Computed values

the gas-phase ligand exchange GeCl2(CH3)2 + Al(CH3)3 → GeCl(CH3)3 + Al(CH3)2Cl; ωB97X-D3(BJ); Ge-C distance (new bond in the first product) 1.94 Å; Ge-C Mayer bond order (new bond in the first product) 1.07; Hirshfeld charge on the Ge in the first product 0.42 e; Al-Cl distance (new bond in the second product) 2.11 Å; Al-Cl Mayer bond order (new bond in the second product) 1.14; Hirshfeld charge on the Al in the second product 0.58 e